Computed values

According to HISS+SOC, Tl substituting for In in Na3Ca3InP4 [P63mc] (1 in 4) has a calculated widest gap near the Fermi level of 1.751 eV and a calculated gap between filled and empty levels of 1.751 eV.

At the TASK level, FrAg₃S₂ [P3̄m1] shows a calculated widest gap near the Fermi level of 3.310 eV and a calculated gap between filled and empty levels of 3.310 eV.

At the HSE06 level, neutral Vac_P (site 3 of 5) in AlB₅P₅As [Pm] (cell size N_atoms = 24) shows a calculated gap between filled and empty levels of 0.000 eV.

At the r2SCAN level, neutral Bᵢ in TaNi [P4/mmm] (cell size N_atoms = 32) shows a density of states within about 0.4 eV of the Fermi level of 0.847 states/eV per atom.

At the r2SCAN level, Ti6Co7Al16 [Fm-3m] (remark: doubtful: it includes the strain energy of another functional's geometry) shows a formation energy of -0.51 eV per atom.

According to r2SCAN, the (110) face of Zr₃GaN [Cmcm] (9.7 Å thin film) has a density of states within about 0.2 eV of the Fermi level of 0.769 states/eV per atom.

According to r2SCAN+D3(BJ), PtPdS₄ [C2/m] has a density of states within about 0.4 eV of the Fermi level of 0.169 states/eV per atom, a shear modulus (Hill average) of 32.96 GPa, a Young's modulus (Hill average) of 79.91 GPa and a Poisson's ratio (Hill average) of 0.212.

According to LDA, Sc₅RuAl₄ [P4/mmm] has a density of states within about 0.2 eV of the Fermi level of 0.397 states/eV per atom.

At the r2SCAN level, Ge_Al (site 4 of 4) in Sc₃InAl₄N₈ [Cm] (1-in-8 replacement) shows a substitution energy of 4.35 eV.

At the r2SCAN level, neutral Vac_Mn (site 2 of 2) in Rb₂Mn₃Se₄ [Ibam] (cell size N_atoms = 36) (remark: not the ground state) shows a calculated widest gap near the Fermi level of 1.215 eV and a calculated gap between filled and empty levels of 0.000 eV.

According to r2SCAN, Nb_Ta in TaSnS₄ [P2₁/m] (1-in-4 replacement) has a density of states within about 0.4 eV of the Fermi level of 0.248 states/eV per atom.

At the r2SCAN level, neutral Vac_Ta in HfTa₂Si₂ [P4/mbm] (cell size N_atoms = 30) shows a density of states within about 0.4 eV of the Fermi level of 0.317 states/eV per atom.

At the HSE06 level, Mn_Ti in Ti₂TaSn [P4₂/mmc] (1-in-16 replacement) (remark: doubtful: the cells may be in different spin or electronic states, so their differences needn't come from the stated change) shows a density of states within about 0.4 eV of the Fermi level of 0.609 states/eV per atom and a net spin moment of the cell of 13.45 μB.

According to optB88-vdW, Mg₂VO₄ [Fd3̄m] has a density of states within about 0.4 eV of the Fermi level of 0.370 states/eV per atom, a spin polarisation near the Fermi level of 99.87 % and a largest spin moment on one atom of 0.940 μB.

At the r2SCAN+D3(BJ)-ATM level, neutral Pt_Se (site 9 of 9) in VPt₄SSe₉ [P3m1] (cell size N_atoms = 45) shows a density of states within about 0.4 eV of the Fermi level of 0.237 states/eV per atom, a spin polarisation near the Fermi level of 46.88 %, a net spin moment of the cell of 3.928 μB and a largest spin moment on one atom of 1.564 μB.

According to TM, neutral Hᵢ in beta-potassium silanide (cell size N_atoms = 40) has a calculated gap between filled and empty levels of 0.583 eV.